First-principles data

Pd3TeSe5 (P31m) was studied in DFT (PBEsol), where its density of states within about 0.2 eV of the Fermi level equals 0.401 states/eV per atom.